r2SCAN+U gives TaMo2O6 in P42nm an electron density-of-states effective mass of 5.5 m_e, a CB effective density of states at room temperature of 3.2e+20 per cm³, an energy of the next same-spin conduction band above the lowest conduction band of 1.12 eV, a mh* of 2.7 m_e, a mh* (DOS) of 5.7 m_e and an effective density of states in the valence band at room temperature of 3.5e+20 per cm³.
r2SCAN+rVV10 predicts that cubic K2TeBr6 in Fm-3m, no. 225 has an electron density-of-states effective mass of 0.95 m_e, a CB effective density of states at room temperature of 2.3e+19 per cm³, an energy offset of the second conduction band from the first of 1.25 eV, a mh* of 1.5 m_e, a mh* (DOS) of 7.4 m_e and an effective density of states in the valence band at room temperature of 5.1e+20 per cm³.